DFT results

| crystal | symmetry | functional | elastic shear modulus [GPa] | E-modulus [GPa] |
|---|---|---|---|---|
| Sc<sub>2</sub>SiTe | R-3m, No. 166 | r²SCAN+rVV10 | 45 | 112 |
| Y<sub>2</sub>Te<sub>5</sub> | Cmcm, No. 63 | r²SCAN+rVV10 | 26 | 66 |
| Li<sub>4</sub>Tb<sub>3</sub>Sn<sub>4</sub> | Immm, No. 71 | r²SCAN | 40 | 96 |
| CuHf<sub>6</sub>N<sub>4</sub> | R-3m, No. 166 | r²SCAN | 132 | 327 |
| Pd<sub>13</sub>Ga<sub>2</sub> | C2/m, No. 12 | r²SCAN | 36 | 102 |
| defect chalcopyrite cadmium gallium telluride | I-4, No. 82 | r²SCAN+rVV10 | 18 | 46 |
| ZrTi<sub>2</sub>N<sub>4</sub> | Fd-3m, No. 227 | r²SCAN | 79 | 214 |
| PbTb2I2 | P-3m1 | r²SCAN+rVV10 | 14 | 36 |
| Tb<sub>5</sub>Zn<sub>4</sub>In | P4/mmm, No. 123 | r²SCAN | 37 | 93 |
| HfZrNiP | P2<sub>1</sub>/m, No. 11 | r²SCAN | 100 | 250 |
| Hg<sub>2</sub>SnS<sub>2</sub>Br<sub>2</sub> | P2<sub>1</sub>/c, No. 14 | r²SCAN+rVV10 | 9 | 25 |
| D019 Mn<sub>3</sub>Ga | P6<sub>3</sub>/mmc, No. 194 | r²SCAN | 62 | 149 |